Relaxed structures from a DFT study of interstitial O near the interface of amorphous HfO2 on amorphous InGaZnO4

They can include metastable forms and reference structures, such as a clean host or a free molecule. Learned potentials proposed many of the starting structures, and made any amorphous part.

A periodic cell (Ga20Hf40In20O161Zn20, charge -1, net moment 1 μB), relaxed in r2SCAN:
261
Lattice="11 0 0 0 11 0 0 0 26.3517" pbc="T T T"
O 7.973 1.052 0.059
O 6.125 8.378 0.105
In 1.796 9.289 0.247
O 4.431 5.696 0.449
O 5.277 0.051 0.465
Ga 0.902 4.316 0.714
O 3.506 8.242 0.688
O 10.414 5.561 0.847
In 9.649 2.091 0.942
Zn 5.318 1.996 1.009
O 0.271 7.93 1.129
O 7.7 9.765 1.529
Zn 7.042 7.451 1.578
O 7.244 5.383 1.693
In 4.923 9.534 1.826
In 1.947 1.011 1.909
In 9.76 9.531 1.879
O 0.809 10.264 1.853
O 0.796 2.805 1.972
O 1.894 5.344 1.976
Zn 7.35 0.575 2.083
O 3.72 2.114 2.176
Ga 9.061 5.472 2.213
In 3.715 6.56 2.257
O 8.846 7.422 2.293
O 6.705 2.377 2.366
Ga 0.726 6.751 2.485
O 9.292 3.624 2.638
O 9.344 0.797 2.671
O 5.449 7.715 2.781
O 3.275 10.418 2.819
Zn 3.01 3.738 2.862
Zn 6.299 4.157 2.951
O 2.049 7.811 3.14
O 4.581 4.793 3.437
O 5.914 10.824 3.389
O 10.519 5.894 3.62
Ga 1.691 9.605 3.584
Zn 4.302 0.91 3.707
In 0.158 3.808 3.807
Zn 8.256 2.406 3.901
O 10.401 9.248 3.938
O 1.298 0.594 4.094
O 2.056 3.963 4.547
O 7.728 5.931 4.542
In 9.184 7.553 4.511
In 10.271 0.324 4.636
O 3.766 6.745 4.836
In 5.875 7.149 4.762
Ga 6.909 10.344 4.833
O 6.833 3.234 5.014
O 7.369 8.617 4.966
O 8.237 0.63 5.242
O 10.206 2.585 5.174
O 3.815 1.735 5.367
O 2.158 9.41 5.426
In 3.725 4.733 5.525
Ga 7.316 4.758 5.914
Ga 3.046 7.917 6.015
In 2.101 0.626 6.107
Zn 5.521 2.083 6.054
O 6.013 0.024 6.295
O 5.685 5.555 6.304
O 9.934 7.459 6.463
O 0.072 10.73 6.517
O 4.797 8.377 6.654
Zn 0.455 8.714 6.736
Ga 10.665 2.965 6.944
Ga 7.848 0.898 7.126
O 1.859 7.224 7.186
O 0.107 4.703 7.297
O 8.36 4.798 7.423
Ga 4.936 10.044 7.428
O 1.136 1.984 7.548
O 3.367 4.407 7.542
Ga 9.795 6.003 7.534
O 6.522 2.149 7.702
Zn 5.56 6.894 7.734
O 3.24 10.719 7.708
O 9.257 2.085 7.8
Zn 1.78 5.472 8
O 8.596 10.495 8.043
In 10.565 0.281 8.53
O 7.206 7.174 8.679
O 0.705 9.258 8.671
In 7.784 3.356 9.002
O 5.868 10.284 8.966
Zn 2.128 2.201 9.201
In 7.647 9.095 9.21
Ga 2.431 9.999 9.249
Zn 5.361 1.264 9.349
Ga 4.239 4.478 9.253
O 4.518 6.351 9.257
O 10.344 6.525 9.262
O 3.963 2.695 9.641
O 1.434 0.396 9.824
O 3.584 8.739 9.899
Ga 10.981 8.182 9.958
O 6.119 4.407 10.087
O 2.369 5.291 10.079
O 6.965 1.842 10.297
O 9.977 0.971 10.403
O 9.146 3.872 10.498
Ga 3.107 7.022 10.538
O 9.371 8.886 10.479
O 4.072 0.297 10.57
In 6.323 6.522 10.561
Ga 9.657 5.607 10.708
O 6.468 8.71 11.034
Ga 4.853 9.688 10.976
O 1.531 2.589 11.06
O 1.392 7.841 11.099
In 8.229 0.67 11.358
Zn 0.614 0.752 11.528
O 8.213 6.36 11.553
Ga 1.704 4.324 11.65
Zn 6.498 3.152 11.841
In 3.68 1.87 11.9
O 0.023 5.176 11.895
O 4.513 6.731 11.87
O 3.445 3.979 12.292
In 8.63 8.339 12.41
In 9.783 3.325 12.518
O 0.307 10.053 12.55
O 5.581 1.583 12.795
O 8.048 2.211 12.846
O 4.3 9.544 12.761
Ga 1.046 8.392 12.944
O 8.22 10.332 12.854
O 10.72 1.548 13.047
Ga 4.444 5.292 13.003
O 6.167 4.57 13.252
O 10.412 7.527 13.347
O 2.48 1.069 13.417
O 2.022 6.725 13.451
Zn 5.574 8.394 13.484
O 1.016 3.886 13.695
Zn 7.664 5.846 13.724
O 7.227 7.67 13.768
Zn 9.928 10.823 13.777
O 9.29 4.785 13.961
Hf 0.229 5.772 14.14
Zn 3.221 10.369 14.121
Hf 6.784 1.373 14.456
Hf 1.185 2.078 14.567
O 1.831 8.901 14.708
O 4.296 5.597 14.823
O 8.494 0.354 15.191
O 5.048 2.381 15.289
Hf 3.004 7.203 15.253
O 4.714 8.332 15.3
O 0.375 0.277 15.488
O 7.499 3.009 15.458
Hf 5.769 4.279 15.515
O 10.331 2.691 15.584
O 5.846 10.968 15.742
O 1.643 5.769 15.797
O 7.25 5.583 15.919
O 10.188 6.015 15.937
O 3.116 10.772 16.043
O 2.394 2.548 16.096
Hf 9.053 4.329 16.114
Hf 9.716 1.029 16.52
Hf 4.375 1.187 16.713
Hf 1.296 9.797 16.707
Hf 5.843 9.13 16.752
O 7.568 8.252 16.878
O 2.416 7.929 17.141
O 10.806 8.269 17.132
O 5.365 4.381 17.436
Hf 0.613 6.427 17.416
O 10.991 4.216 17.531
Hf 1.855 3.389 17.805
O 10.459 10.609 17.82
O 5.141 7.507 17.911
O 8.353 4.6 17.977
O 5.89 1.537 18.093
Hf 6.744 6.137 18.067
Hf 9.066 8.785 18.146
O 9.28 2.006 18.238
O 3.506 2.267 18.417
O 2.218 10.333 18.384
O 5.034 10.061 18.453
O 2.184 5.274 18.593
O 8.003 10.483 18.566
O 1.005 2.018 18.916
Hf 3.539 8.552 19.005
O 8.146 7.192 19.132
Hf 5.308 3.273 19.204
Hf 9.869 3.804 19.227
O 10.616 6.072 19.257
Hf 9.704 0.498 19.636
O 5.887 5.335 19.714
O 1.666 7.827 19.709
Hf 6.357 0.324 19.774
Hf 2.584 0.82 19.807
O 9.981 8.868 20.008
O 6.907 2.532 20.224
Hf 1.409 5.831 20.404
O 4.619 1.274 20.461
O 8.687 4.799 20.5
O 4.286 7.622 20.639
O 3.045 9.938 20.638
O 0.509 0.155 20.668
O 9.713 2.273 20.723
O 0.49 4.073 20.718
O 4.193 3.842 20.806
Hf 9.277 6.706 20.847
O 8.177 0.191 20.945
Hf 0.773 9.126 21.086
O 6.042 9.915 21.432
O 2.313 1.993 21.484
Hf 4.73 5.739 21.567
Hf 7.662 3.581 21.772
O 0.171 7.008 21.751
Hf 0.403 2.295 21.871
O 7.948 7.803 21.859
O 2.599 5.949 21.996
O 6.55 5.202 22.284
Hf 4.235 9.214 22.261
Hf 4.201 2.347 22.352
Hf 7.948 9.76 22.386
O 2.115 8.685 22.609
O 10.124 9.512 22.59
O 8.962 5.55 22.848
O 4.091 0.211 22.862
O 6.252 2.454 22.905
O 5.133 7.377 23.078
O 8.853 2.829 23.246
O 4.199 4.292 23.225
O 0.62 0.828 23.451
O 0.493 3.418 23.529
Hf 1.584 6.958 23.467
Hf 7.29 6.703 23.565
O 8.574 0.097 24.011
O 7.294 8.762 24.105
O 3.331 2.112 24.326
Hf 9.742 4.414 24.353
Hf 10.453 10.405 24.386
O 4.02 9.248 24.52
O 6.187 0.311 24.571
Hf 7.415 1.971 24.561
O 0.136 6.017 24.588
O 2.992 6.337 24.72
Hf 4.191 0.225 24.883
O 5.937 5.833 24.893
O 0.672 8.616 24.896
Hf 1.256 2.042 24.996
Hf 4.039 4.33 25.189
O 8.541 6.38 25.238
Hf 4.63 7.401 25.336
O 8.238 3.641 25.534
O 5.601 3.067 25.766
Hf 7.324 10.013 25.791
O 10.88 0.76 25.939
O 10.767 3.29 25.922
Hf 10.206 7.266 25.868
O 9.357 9.241 25.905
O 2.285 3.683 26.003
O 2.449 0.357 26.116
Zn 6.835 4.773 26.267

A periodic cell (Ga20Hf40In20O161Zn20, charge +2), relaxed in r2SCAN:
261
Lattice="11 0 0 0 11 0 0 0 26.3517" pbc="T T T"
O 7.839 1.013 0.094
O 6.053 8.39 0.123
In 1.719 9.314 0.228
O 4.381 5.707 0.442
O 5.178 0.094 0.465
Ga 0.886 4.354 0.725
O 3.436 8.266 0.677
In 9.506 2.195 0.885
O 10.381 5.607 0.894
Zn 5.234 2.041 0.994
O 0.208 7.978 1.131
Zn 6.991 7.529 1.617
O 7.6 9.787 1.574
O 7.183 5.44 1.706
In 4.835 9.58 1.823
In 1.9 1.068 1.917
In 9.72 9.606 1.856
O 0.785 10.306 1.863
O 0.788 2.877 2.004
O 1.854 5.394 1.994
Zn 7.261 0.618 2.054
O 3.683 2.181 2.204
Ga 9.007 5.529 2.245
In 3.651 6.612 2.222
O 6.667 2.443 2.33
O 8.79 7.484 2.291
Ga 0.671 6.804 2.489
O 9.258 0.848 2.616
O 9.238 3.679 2.643
O 5.363 7.774 2.792
Zn 2.97 3.796 2.917
Zn 6.209 4.217 2.942
O 3.243 10.482 2.86
O 2.01 7.85 3.154
O 5.889 10.924 3.388
O 4.525 4.912 3.487
O 10.457 5.967 3.639
Ga 1.659 9.646 3.588
Zn 4.259 0.986 3.73
In 0.128 3.888 3.793
Zn 8.21 2.479 3.892
O 10.334 9.328 3.923
O 1.256 0.661 4.088
O 7.646 6.036 4.503
In 9.13 7.647 4.526
In 10.23 0.407 4.596
O 2.016 4.024 4.604
In 5.79 7.217 4.763
Ga 6.867 10.424 4.847
O 6.782 3.301 5.016
O 3.692 6.85 5.011
O 7.294 8.69 4.981
O 8.207 0.716 5.216
O 10.184 2.677 5.167
O 3.785 1.804 5.407
O 2.12 9.497 5.448
In 3.645 4.831 5.599
Ga 7.278 4.854 5.865
In 2.062 0.677 6.087
Zn 5.486 2.183 6.1
Ga 3.046 8.082 6.166
O 6.027 0.145 6.339
O 5.644 5.603 6.358
O 9.954 7.59 6.459
O 0.022 10.82 6.5
O 4.804 8.548 6.737
Zn 0.413 8.876 6.773
Ga 10.633 3.14 6.912
Ga 7.819 1.006 7.091
O 0.158 4.856 7.291
O 8.415 4.924 7.295
O 1.863 7.535 7.441
Ga 4.944 10.213 7.517
O 1.035 2.023 7.575
Ga 9.817 6.146 7.551
O 9.242 2.194 7.736
O 3.236 4.471 7.658
Zn 5.677 7.051 7.7
O 3.224 10.859 7.738
O 6.529 2.262 7.759
Zn 1.736 5.736 8.131
O 8.575 10.645 8.068
In 10.492 0.503 8.467
O 7.329 7.306 8.635
Zn 2.268 2.771 8.793
O 0.662 9.642 8.829
In 7.844 3.568 8.9
O 5.886 10.48 9.057
O 4.622 6.554 9.239
In 7.693 9.221 9.233
Ga 4.351 4.646 9.262
O 10.437 6.728 9.26
Ga 2.431 10.13 9.261
Zn 5.667 1.513 9.493
O 4.058 2.771 9.54
O 6.194 4.572 9.933
O 9.544 4.059 9.953
Ga 0.012 8.364 10.011
O 3.714 9.006 9.951
O 2.523 5.552 10.072
O 2.066 0.481 10.394
O 7.361 2.138 10.421
O 10.116 0.994 10.492
In 6.443 6.639 10.521
Ga 3.272 7.259 10.516
O 9.38 9.031 10.549
O 1.479 3.022 10.667
Ga 9.758 5.704 10.695
Ga 5.025 9.905 11.017
O 1.491 7.969 11.08
O 6.567 8.803 11.054
O 5.016 0.735 11.175
In 8.291 0.655 11.538
In 3.312 1.876 11.476
In 10.536 2.916 11.484
O 8.29 6.396 11.523
Ga 1.881 4.614 11.589
Zn 0.671 0.206 11.656
O 0.118 5.212 11.834
O 4.631 6.797 11.904
Zn 6.901 3.284 11.998
O 3.563 3.96 12.106
In 8.742 8.341 12.494
O 8.909 3.708 12.686
O 4.371 9.538 12.747
O 0.12 9.718 12.655
Ga 4.499 5.262 12.914
O 7.142 1.648 13.026
Ga 1.06 8.162 12.969
O 10.74 1.427 13.054
O 8.287 10.328 13.067
O 2.587 0.975 13.242
O 6.193 4.554 13.251
O 2.06 6.504 13.385
O 10.427 7.28 13.36
Zn 5.552 8.258 13.411
O 1.171 3.75 13.485
O 9.242 4.52 13.814
O 7.259 7.645 13.774
Zn 7.683 5.837 13.856
Hf 0.261 5.518 14.046
Zn 10.102 10.645 13.988
Zn 3.258 10.289 14.087
Hf 1.296 1.985 14.409
O 1.876 8.727 14.651
Hf 7.217 0.857 14.811
O 4.209 5.41 14.755
O 5.495 2.185 15.249
O 4.715 8.092 15.243
Hf 2.97 7.043 15.266
O 0.524 0.182 15.458
Hf 5.62 4.157 15.456
O 8.812 10.773 15.521
O 8.305 2.296 15.745
O 7.316 5.132 15.736
O 1.591 5.562 15.785
O 10.117 5.793 15.764
O 5.855 10.706 15.781
O 2.724 2.452 15.858
O 10.968 2.697 15.893
O 3.166 10.623 16.001
Hf 9.105 4.125 16.277
Hf 9.912 1.049 16.59
Hf 4.349 1.141 16.592
Hf 1.277 9.658 16.687
Hf 5.774 8.902 16.776
O 7.465 7.95 16.938
O 2.338 7.784 17.106
O 10.72 8.146 17.067
O 5.352 4.282 17.39
Hf 0.505 6.302 17.373
Hf 1.683 3.262 17.463
O 10.81 4.256 17.643
O 10.457 10.52 17.842
O 5.008 7.318 17.901
O 5.769 1.406 18.049
O 8.262 4.536 18.027
Hf 9.002 8.697 18.133
Hf 6.707 6.035 18.168
O 9.282 1.925 18.311
O 3.397 2.231 18.278
O 2.211 10.222 18.329
O 2.037 5.09 18.505
O 5.043 9.853 18.507
O 7.919 10.346 18.561
O 0.952 1.915 18.67
Hf 3.489 8.447 19.018
Hf 5.163 3.159 19.16
O 8.086 7.126 19.203
Hf 9.805 3.72 19.35
O 10.556 6.069 19.301
Hf 6.263 0.194 19.738
Hf 9.635 0.366 19.653
Hf 2.49 0.782 19.705
O 5.821 5.25 19.746
O 1.633 7.735 19.695
O 9.941 8.864 19.979
O 6.791 2.452 20.165
Hf 1.356 5.724 20.339
O 4.503 1.221 20.377
O 0.478 0.115 20.623
O 8.627 4.737 20.59
O 2.946 9.878 20.615
O 0.406 3.986 20.729
O 4.236 7.561 20.661
O 9.655 2.15 20.784
O 4.114 3.791 20.786
O 8.066 0.128 20.919
Hf 9.235 6.675 20.911
Hf 0.76 9.069 21.049
O 2.226 1.953 21.394
O 5.941 9.886 21.447
Hf 4.648 5.682 21.589
Hf 7.477 3.498 21.732
O 0.139 6.987 21.743
Hf 0.344 2.203 21.894
O 7.866 7.804 21.86
O 2.518 5.887 21.969
Hf 4.081 2.294 22.311
O 6.49 5.169 22.313
Hf 4.148 9.186 22.255
Hf 7.868 9.755 22.401
O 2.051 8.642 22.615
O 10.026 9.532 22.583
O 3.988 0.189 22.838
O 6.117 2.378 22.886
O 8.95 5.661 22.888
O 5.065 7.354 23.101
O 4.13 4.261 23.203
O 8.652 2.906 23.275
Hf 1.511 6.907 23.438
O 0.586 0.79 23.471
O 0.365 3.376 23.529
Hf 7.234 6.705 23.559
O 8.479 0.102 24.036
O 7.233 8.737 24.128
O 3.237 2.1 24.291
Hf 9.672 4.404 24.361
Hf 10.373 10.401 24.385
O 3.935 9.244 24.519
O 6.09 0.281 24.565
Hf 7.26 1.984 24.586
O 0.072 6.008 24.615
O 2.943 6.311 24.706
Hf 4.091 0.224 24.864
O 5.865 5.809 24.894
O 0.575 8.624 24.898
Hf 1.178 2.052 25.019
Hf 3.995 4.327 25.165
O 8.456 6.316 25.291
Hf 4.556 7.406 25.32
O 5.568 3.045 25.711
O 8.24 3.559 25.663
Hf 7.245 10.006 25.782
O 10.754 0.809 25.933
O 10.748 3.354 25.94
Hf 10.136 7.262 25.889
O 9.269 9.247 25.944
O 2.261 3.677 26.013
O 2.362 0.387 26.118
Zn 6.883 4.853 26.25

A periodic cell (Ga20Hf40In20O161Zn20, net moment 2 μB), relaxed in r2SCAN:
261
Lattice="11 0 0 0 11 0 0 0 26.3517" pbc="T T T"
O 7.936 1.026 0.064
O 6.106 8.371 0.105
In 1.777 9.284 0.237
O 4.431 5.684 0.437
O 5.245 0.057 0.463
Ga 0.911 4.313 0.715
O 3.49 8.236 0.671
In 9.606 2.12 0.903
O 10.415 5.562 0.866
Zn 5.28 2 0.995
O 0.255 7.93 1.125
O 7.673 9.754 1.532
Zn 7.02 7.458 1.587
O 7.23 5.39 1.681
In 4.897 9.534 1.816
O 0.793 10.265 1.846
In 1.927 1.016 1.896
In 9.743 9.531 1.857
O 0.787 2.814 1.981
O 1.885 5.341 1.986
Zn 7.314 0.576 2.053
O 3.7 2.126 2.186
Ga 9.046 5.476 2.218
In 3.691 6.566 2.216
O 8.825 7.422 2.297
O 6.666 2.391 2.368
Ga 0.704 6.747 2.482
O 9.306 0.816 2.638
O 9.267 3.629 2.648
O 5.412 7.715 2.787
O 3.254 10.42 2.818
Zn 2.993 3.745 2.892
Zn 6.243 4.184 2.899
O 2.035 7.807 3.135
O 5.893 10.836 3.38
O 4.556 4.834 3.461
O 10.501 5.9 3.632
Ga 1.672 9.6 3.572
Zn 4.275 0.912 3.703
In 0.142 3.815 3.801
Zn 8.184 2.421 3.86
O 10.366 9.259 3.92
O 1.274 0.591 4.085
O 7.696 5.951 4.544
In 9.154 7.571 4.508
In 10.234 0.349 4.579
O 2.037 3.967 4.578
In 5.83 7.151 4.766
Ga 6.88 10.354 4.827
O 3.716 6.763 4.917
O 7.329 8.626 4.981
O 6.815 3.232 5.052
O 8.203 0.657 5.212
O 10.244 2.588 5.196
O 3.772 1.716 5.376
O 2.128 9.414 5.429
In 3.69 4.755 5.559
Ga 7.296 4.777 5.911
In 2.062 0.606 6.09
Zn 5.463 2.128 6.053
Ga 3.025 7.952 6.085
O 5.992 0.058 6.3
O 5.663 5.56 6.325
O 9.941 7.48 6.46
O 0.011 10.703 6.46
O 4.781 8.409 6.695
Zn 0.431 8.748 6.741
Ga 10.662 3.001 6.954
Ga 7.767 0.951 7.074
O 1.845 7.355 7.336
O 0.111 4.725 7.37
O 8.365 4.84 7.411
Ga 4.899 10.088 7.431
O 1.043 1.886 7.628
O 3.322 4.44 7.587
Ga 9.797 6.045 7.557
O 6.465 2.2 7.72
Zn 5.55 6.907 7.747
O 3.189 10.726 7.718
O 9.201 2.125 7.751
O 8.483 10.539 8.015
Zn 1.766 5.553 8.078
In 10.434 0.323 8.389
O 7.213 7.185 8.669
O 0.652 9.473 8.766
In 7.824 3.425 8.981
O 5.795 10.324 8.995
Zn 2.059 2.175 9.23
In 7.608 9.112 9.205
Ga 4.212 4.475 9.284
O 4.54 6.363 9.298
O 10.342 6.623 9.279
Ga 2.397 9.973 9.25
Zn 5.518 1.352 9.362
O 3.959 2.642 9.631
O 3.645 8.808 9.919
Ga 10.951 8.287 10.013
O 6.109 4.388 10.09
O 2.382 5.37 10.096
O 2.172 0.402 10.328
O 10.221 0.887 10.323
O 7.17 1.879 10.268
O 9.189 3.92 10.493
O 9.32 8.968 10.494
In 6.352 6.504 10.563
Ga 3.146 7.084 10.567
Ga 9.675 5.664 10.723
O 4.924 0.535 11.048
O 1.442 2.715 11.007
O 6.49 8.67 11.035
Ga 4.939 9.711 10.971
O 1.41 7.918 11.085
In 8.465 0.701 11.313
Zn 0.719 0.637 11.599
Ga 1.688 4.411 11.646
O 8.223 6.397 11.565
In 3.482 1.89 11.756
Zn 6.541 3.157 11.809
O 0.023 5.252 11.915
O 4.545 6.76 11.926
O 3.435 4.003 12.238
In 8.598 8.4 12.44
In 9.82 3.336 12.518
O 0.219 9.985 12.585
O 4.242 9.514 12.72
O 8.038 2.202 12.828
O 8.149 10.42 12.844
O 5.44 1.744 12.867
O 10.691 1.534 13.041
Ga 4.463 5.258 12.999
Ga 1.018 8.372 12.97
O 6.198 4.57 13.235
O 2.441 1.046 13.361
O 2.007 6.711 13.438
O 10.372 7.511 13.367
Zn 5.488 8.285 13.405
O 0.992 3.885 13.673
Zn 7.687 5.871 13.75
O 7.191 7.688 13.773
Zn 9.933 10.812 13.807
O 9.288 4.764 13.972
Hf 0.207 5.774 14.149
Zn 3.209 10.369 14.095
Hf 6.909 1.319 14.474
Hf 1.162 2.075 14.544
O 1.836 8.88 14.708
O 4.299 5.551 14.819
O 8.546 0.302 15.23
O 5.11 2.341 15.207
Hf 3.002 7.167 15.244
O 4.714 8.296 15.239
O 0.411 0.273 15.501
O 7.547 2.945 15.483
Hf 5.795 4.247 15.493
O 10.364 2.676 15.606
O 5.883 10.942 15.713
O 1.637 5.743 15.794
O 7.271 5.546 15.902
O 2.428 2.535 16.044
O 10.182 6.013 15.951
O 3.154 10.749 16.015
Hf 9.084 4.308 16.135
Hf 9.762 1.018 16.558
Hf 4.391 1.187 16.658
Hf 5.849 9.094 16.708
Hf 1.313 9.774 16.698
O 7.585 8.253 16.853
O 2.433 7.904 17.126
O 10.823 8.259 17.128
O 5.37 4.324 17.404
Hf 0.622 6.415 17.424
O 10.991 4.209 17.53
Hf 1.865 3.374 17.761
O 10.49 10.592 17.835
O 5.147 7.462 17.859
O 8.357 4.578 17.981
O 5.882 1.496 18.062
Hf 6.753 6.103 18.065
Hf 9.074 8.768 18.138
O 9.293 1.992 18.255
O 3.509 2.246 18.377
O 5.077 9.996 18.444
O 2.255 10.314 18.357
O 2.189 5.246 18.583
O 8.028 10.473 18.561
O 1.018 2.007 18.879
Hf 3.558 8.521 18.986
O 8.147 7.173 19.116
Hf 5.302 3.233 19.185
Hf 9.884 3.791 19.239
O 10.619 6.051 19.258
Hf 9.702 0.474 19.65
O 5.89 5.296 19.692
O 1.67 7.803 19.685
Hf 6.354 0.282 19.751
Hf 2.587 0.803 19.779
O 9.985 8.842 20.004
O 6.904 2.495 20.199
O 4.615 1.251 20.431
Hf 1.417 5.809 20.397
O 8.693 4.779 20.508
O 4.292 7.587 20.617
O 3.046 9.91 20.617
O 0.52 0.135 20.651
O 9.715 2.252 20.737
O 0.497 4.053 20.715
O 4.195 3.817 20.791
Hf 9.28 6.694 20.847
O 8.166 0.169 20.943
Hf 0.784 9.104 21.068
O 6.034 9.894 21.42
O 2.316 1.973 21.462
Hf 4.729 5.712 21.558
Hf 7.648 3.545 21.748
O 0.179 6.994 21.742
O 7.937 7.791 21.845
Hf 0.414 2.275 21.868
O 2.601 5.932 21.992
Hf 4.231 9.197 22.245
Hf 4.195 2.325 22.337
O 6.555 5.179 22.269
Hf 7.94 9.745 22.384
O 2.113 8.668 22.599
O 10.111 9.507 22.581
O 4.082 0.194 22.847
O 8.977 5.567 22.849
O 6.239 2.424 22.889
O 5.13 7.358 23.066
O 4.199 4.272 23.211
O 8.814 2.839 23.258
O 0.621 0.814 23.447
O 0.478 3.404 23.521
Hf 7.292 6.685 23.549
Hf 1.579 6.943 23.46
O 8.558 0.085 24.013
O 7.293 8.736 24.105
O 3.324 2.098 24.312
Hf 9.736 4.404 24.351
Hf 10.443 10.399 24.376
O 4.012 9.231 24.506
O 6.17 0.287 24.564
Hf 7.383 1.96 24.563
O 0.136 6.004 24.593
O 2.991 6.319 24.71
Hf 4.173 0.209 24.869
O 5.936 5.816 24.878
O 0.657 8.607 24.888
Hf 1.249 2.036 24.993
Hf 4.041 4.318 25.176
O 8.535 6.336 25.245
Hf 4.628 7.388 25.315
O 8.267 3.591 25.586
O 5.61 3.051 25.745
Hf 7.312 9.995 25.782
O 10.853 0.771 25.928
O 10.783 3.302 25.919
Hf 10.196 7.251 25.865
O 9.343 9.229 25.907
O 2.296 3.667 26.008
O 2.429 0.351 26.107
Zn 6.865 4.779 26.242
